First-principles data

* decomposition of SiCH2CHCH2* into CH2CHCH2* and Si* over Ni/Si-terminated NiSi(111): rev-vdW-DF2 C-Si distance in the transition state (breaking bond) 2.30 Å, magnitude of the transition state's imaginary frequency (rigid slab) 44 cm-1, net Bader charge on the adsorbate in the transition state -0.35 e, zero-point correction to the forward barrier -0.05 eV
* SiH2CH3* → CH3* + SiH2* on Ru(0001): rev-vdW-DF2 (remark: the barrier may be far too high, as the path may not begin at the reactant's lowest pose) C-Si distance in the transition state (breaking bond) 2.28 Å, magnitude of the transition state's imaginary frequency (rigid slab) 195 cm-1, net Bader charge on the adsorbate in the transition state 0.22 e, zero-point correction to the forward barrier 0.00 eV
* reaction SiCH3* → CH3* + Si* on Si-terminated MnP-type RhSi(011) (axes b < a < c): rev-vdW-DF2 C-Si distance in the transition state (breaking bond) 2.20 Å, magnitude of the transition state's imaginary frequency (rigid slab) 288 cm-1, net Bader charge on the adsorbate in the transition state 0.14 e, zero-point correction to the forward barrier -0.05 eV
* reaction SiC* → C* + Si* on Si-terminated tetragonal MoSi2(112): rev-vdW-DF2 (remark: the surface itself rearranges) C-Si distance in the transition state (breaking bond) 2.84 Å, magnitude of the transition state's imaginary frequency (rigid slab) 142 cm-1, net Bader charge on the adsorbate in the transition state -1.78 e, zero-point correction to the forward barrier -0.03 eV
* the reaction cyclo[C(CH3)(SiI)CHCHCHCH]* → (MeCp)* + SiI* on Si-terminated PtSi(011) (axes b < a < c): rev-vdW-DF2 (remark: the saddle is mainly another motion than the bond's breaking; further bonds break past the saddle) C-Si distance in the transition state (breaking bond) 1.99 Å, magnitude of the transition state's imaginary frequency (rigid slab) 53 cm-1, net Bader charge on the adsorbate in the transition state -0.07 e, zero-point correction to the forward barrier -0.02 eV
* SiHCH3* → CH3* + SiH* on TiSi(210) (Si-term., b < c < a): rev-vdW-DF2 C-Si distance in the transition state (breaking bond) 2.93 Å, magnitude of the transition state's imaginary frequency (rigid slab) 86 cm-1, net Bader charge on the adsorbate in the transition state -0.71 e, zero-point correction to the forward barrier -0.10 eV
* the reaction Si(CH3)(OC(CF3)(CHC(CF3)(O)))* → SiOC(CF3)(CHC(CF3)(O))* + CH3* on Cu(111): rev-vdW-DF2 C-Si distance in the transition state (breaking bond) 2.68 Å, magnitude of the transition state's imaginary frequency (rigid slab) 163 cm-1, net Bader charge on the adsorbate in the transition state -0.61 e, zero-point correction to the forward barrier -0.03 eV
* decomposition of SiHCH3* into CH3* + SiH* on the Si-terminated (021) facet of TiSi2 in the C49 structure (cell axes a < c < b): rev-vdW-DF2 C-Si distance in the transition state (breaking bond) 2.17 Å, magnitude of the transition state's imaginary frequency (rigid slab) 261 cm-1, net Bader charge on the adsorbate in the transition state -0.35 e, zero-point correction to the forward barrier -0.04 eV
* the reaction SiI2CH3* → CH3* + SiI2* on Si-terminated NbSi2(10-12): rev-vdW-DF2 C-Si distance in the transition state (breaking bond) 2.27 Å, magnitude of the transition state's imaginary frequency (rigid slab) 266 cm-1, net Bader charge on the adsorbate in the transition state -0.58 e, zero-point correction to the forward barrier -0.04 eV